Calculated properties

α-cristobalite SiO₂(101) with 4.9 single Si-OH groups per nm², reaction O-Ni(acac)* + H2S → O-Ni(SH)* + Hacac (co-reactant's ligand exchange; following O-H* + Ni(acac)2 → O-Ni(acac)* + Hacac; the grafted Ni is bonded to one O and one OH of the surface), in-plane supercell area 1.63 nm² by r2SCAN+rVV10 => TS bond length of the longer of the two Ni–O bonds that are cleaved 1.97 Å, lower bound on ν‡ (imaginary mode, absolute value) 355 cm⁻¹